The ligand transfer Cl* + Hdmae → dmae* + HCl (dmae = 2-dimethylaminoethoxide), which hands dmae to a top Mg atom (originally bonded to 5 Cl) on MgCl2 (10-14) surface (1.56 nm² cell) was studied in r2SCAN+rVV10, where its O-Mg distance at the transition state (a bond that the reaction forms) equals 2.00 Å, its H-Cl distance at the transition state (a bond that the reaction forms) equals 1.60 Å, its H-O distance at the transition state (a bond that the reaction breaks) equals 1.13 Å, its Cl-Mg distance at the transition state (a bond that the reaction breaks, shorter of two) equals 3.22 Å, its Cl-Mg distance at the transition state (a bond that the reaction breaks, longer of two) equals 4.37 Å and its lower bound on the transition state's imaginary frequency equals 77 cm-1.